Formula, Symmetry, System, Theory, Remark, Result
glassy La₂Si₂O₇, -, "one Kr atom, guest in the most stable position of one cell, its centre 2.25 Å from the nearest atom of the empty glass, nearest guest–host pair Kr–O at 2.88 Å", rev-vdW-DF2 on r²SCAN+rVV10 geometries, not checked against measurements; a learned potential made the glass; bonds of the glass change, "solution energy (from the free gas, negative if bound) 0.64 eV"
initial complex formed between RhCl(CO) and HF in the gas phase before the oxidative-addition step that yields RhHClF(CO), -, 2S+1 = 3, PW6B95-D3(BJ)//ωB97X-D3(BJ), not checked against measurements, enthalpy at 298 K relative to the separated reactants -43.0 kJ/mol
N on Si's site with added H near the interface of SiO2 on Si(001) (model 2), -, 0.8 Å into the amorphous SiO2 from interface 1, r2SCAN, one site in one model; includes a wider rearrangement of the stack; its depth differs with its charge; not checked against measurements, binding energy (positive if bound) relative to interstitial H 7.0 Å into the Si (Fermi level at the CBM of Si) 3.07 eV
carborundum, P6₃mc, "interstitial helium at a double Shockley-type stacking fault on (0001), (6,2) in Zhdanov notation,, 4H polytype, Zhdanov stacking sequence running towards the silicon face, in the 0 charge state", r²SCAN (VASP), -, Bader charge of He (on the lowest site near the fault's middle) -0.1 e; shortest He-Si distance (on the lowest site near the fault's middle) 1.943 Å
Te-site-doped ZnTe (F-43m) with 2.8×10²⁰ N atoms per cm³ (1.56% of that sublattice), -, "periodically repeated neutral impurities, r2SCAN+rVV10 lattice of the pure host", r2SCAN, not checked against measurements, change from spin-orbit coupling in the Fermi level's depth in the band (undoped host with as many holes in rigid bands) 0.095 eV
alpha-quartz silicon dioxide, P3₂21, "complex formed by carbon incorporated on the oxygen sublattice and a potassium interstitial (C_O–Kᵢ), charge 0, spin 1/2, about C1 symmetry, nucleus: Si with 3 O at 1.61 to 1.65 Å and 1 C at 1.84 Å, part of the defect, 1.84 Å from the atom with the most spin", HSE06, the isotropic part lacks core polarization, isotropic ²⁹Si hyperfine coupling a 44.4 MHz; axial ²⁹Si hyperfine coupling b (A∥ = a + 2b) -1.67 MHz
Ta4N5, I4/m, "Os on N's site, the lowest of the inequivalent sites", optB86b-vdW on r²SCAN geometries, not checked against measurements, solution energy (against bulk Os and N2) 5.24 eV
rhodium aluminide, Pm3̄m, "Br bound to the Al vacancy, Br neighbouring 8 Rh and 6 Al, vacancy creation included, Br from HBr precursor giving off H₂, Al removed to its elemental phase", r2SCAN, not checked against measurements, solution energy (without zero-point energy) 6.33 eV; solution energy (with zero-point energy) 6.32 eV
gaseous Hf(NMe2)3(SMe)⁻, -, "doublet, anion of: tris(dimethylamido)(methanethiolato)hafnium", ωB97X-D3(BJ), the ion is at best metastable, Hirshfeld charge on the Hf atom 0.46 e; least positive Hirshfeld charge on one dimethylamido ligand -0.38 e; most positive Hirshfeld charge on one dimethylamido ligand -0.31 e; Hirshfeld charge on the methanethiolato ligand -0.44 e; Hirshfeld spin population on the Hf atom 0.68; lowest Hirshfeld spin population on one dimethylamido ligand 0.03
bare (001) surface of monoclinic HfO₂, -, "surface Hf atom (bonded to 5 O, and to Cl of the adsorbate; 1.2 Å below the adsorbate-free surface's top heavy atom; one of 2 alike) beside reacted AlCl3 (split into AlCl2 (on Hf and O) and Cl (on Hf)), adsorbate coverage of 0.95 per nm²", r²SCAN+rVV10, "the surface is metastable, as it has a lower form; other products may be lower", shortest bond length Hf-O 1.91 Å; longest bond length Hf-O 2.63 Å; bond length Hf-Cl (to the adsorbate) 2.53 Å
"interstitial C near SiO₂ on the (0001)/(000-1) faces of 4H-SiC, model 3", -, "interface 1 of 4H-SiC(0001) (Si face) with SiO₂, 1.5 Å into the 4H-SiC, 2 C + 1 Si neighbours bonded for q = +2, 1 C + 3 Si for q = -2", TASK, one site in one model; the defect moves or rebonds away from this site; its depth differs with its charge; the same calculation in HSE06 missed its lab check, transition level above valence band of 4H-SiC (+1/0) 1.18 eV
AuSn, P6₃/mmc, "structure type NiAs, shear plane (101̄0), shear direction [1̄21̄0], other σij = 0", r2SCAN, past the first instability in r2SCAN, strain normal to the plane (at 31.5% shear strain) -0.7 %; strain normal to the plane (at 33.2% shear strain) 0.1 %; strain normal to the plane (at 35% shear strain) 1.5 %